Calculated properties

r²SCAN+rVV10 gives C14H14N2O6Sn in C2/c a 2p-projected electron count per N site in the occupied bands of 3.5, a centre of gravity of the occupied N 2p states with respect to the top of the valence band of -4.18 eV, a 1s-projected electron count per H site in the occupied bands of 0.7, a centre of gravity of the occupied H 1s states with respect to the top of the valence band of -6.03 eV, a 5s-projected electron count per Sn site in the occupied bands of 1.0 and a centre of gravity of the occupied Sn 5s states with respect to the top of the valence band of -6.38 eV. r²SCAN predicts that ScNbRu2 in Fm-3m has a real relative permittivity (n² − k²) at 633 nm of 11 and an imaginary part of the relative permittivity at 633 nm of 30. r²SCAN predicts that Y2NiGa3 in Pmm2 has an absorption cross section per unit volume of a small sphere in water from 400 to 700 nm of 21 μm²/μm³ and an absorption cross section per unit volume of a small sphere in water from 700 to 1350 nm of 5.6 μm²/μm³. r²SCAN gives cubic iron silicide (Fe3Si) in Pm-3n a 3d-projected electron count per Fe site in the occupied bands of 6.8, an occupied Fe 3d band center relative to the Fermi level of -2.77 eV, a 3p-projected electron count per Si site in the occupied bands of 3.3 and an occupied Si 3p band center relative to the Fermi level of -4.49 eV. r²SCAN predicts that monoclinic platinum antimonide (Pt5Sb2) in C2/c has a volume per atom of 18.6 Å^3/atom. r²SCAN+rVV10 gives monoclinic potassium strontium tin phosphide (K4Sr2SnP4) in Cc a ΔHf of -0.78 eV per atom. r²SCAN+U gives NaFe2(HPO4)(PO4) in P-1 a 2p-projected electron count per O site in the occupied bands of 5.1 and a centre of gravity of the occupied O 2p states with respect to the top of the valence band of -4.67 eV. r²SCAN predicts that orthorhombic lanthanum cobalt silicide (LaCo2Si) in Cmcm has a bulk modulus K of 104 GPa. r²SCAN predicts that hexagonal tungsten nickel phosphide (WNiP) in P-62m has a ⟨V_Bader⟩(W) of 13.5 Å3, a ⟨V_Bader⟩(Ni) of 9.8 Å3 and a ⟨V_Bader⟩(P) of 13.1 Å3. r²SCAN predicts that monoclinic Pd2Pt2Au3 intermetallic in C2/m has a maximum ρλ over the transport axes of 16.2 ×10⁻¹⁶ Ω m². r²SCAN predicts that tetragonal hafnium telluride (Hf5Te4) in I4/m (remark: metallic, and in good metals electrons carry most of the heat) has a carrier thermal conductivity LσT at room temperature calculated with PBEsol of 12 W/mK, a K/μ of 2.22, a longitudinal sound velocity of 3.53 km s⁻¹, a transverse elastic wave velocity vt of 1.87 km s⁻¹, an average speed of sound of 2.09 km s⁻¹, a Debye temperature of 215 K and a κ_min of 0.48 W/mK. r²SCAN predicts that tetragonal calcium nickel aluminum germanide (Ca2Ni4AlGe3) in P-4m2 has a real relative permittivity (n² − k²) at 633 nm of -5.9 and an imaginary part of the relative permittivity at 633 nm of 12. r²SCAN shifted to the HSE06 gap gives NaInF4 in P31 a refractive index for 589 nm light polarised normal to the c axis of 1.47 and a n (E ∥ c, λ = 589 nm) of 1.45. r²SCAN+rVV10 predicts that monoclinic indium gallium bromide (InGa2Br8) in C2/m has a mh* along b of 4.0 mₑ, a mh at 13° to [100] of 6.0 mₑ and a hole effective mass at 13° from the normal to the ab plane of 37 mₑ. r²SCAN gives ScW2 in Fd-3m a volume per atom of 18.4 Å^3/atom. r²SCAN gives tetragonal hafnium titanium arsenide (HfTi2As2) in P4/mbm an electronic DOS at the Fermi energy of 0.44 per eV per atom.